DFT results

[rev-vdW-DF2] Al(CH3)3F* + TiF3* ⟶ Al(CH3)2F* + Ti(CH3)F3* step at the Al-terminated γ-TiAl (110) slab: length of the breaking Al-C bond in the transition state = 3.00 Å, C-Ti bond length in the transition state (forming bond) = 2.17 Å, magnitude of the TS imaginary frequency with the slab atoms held fixed = 109 cm⁻¹, net charge on the adsorbate at the saddle point (Bader partitioning) = -1.49 e, ZPE correction to Ea,fwd = 0.00 eV
[rev-vdW-DF2] the reaction AlH2(acac)* → AlH2* + acac* on Al-terminated RuAl(100), acac: acetylacetonate (remark: an earlier saddle may be higher): length of the breaking Al-C bond in the transition state = 2.96 Å, magnitude of the TS imaginary frequency with the slab atoms held fixed = 90 cm⁻¹, net charge on the adsorbate at the saddle point (Bader partitioning) = -1.92 e, ZPE correction to Ea,fwd = -0.04 eV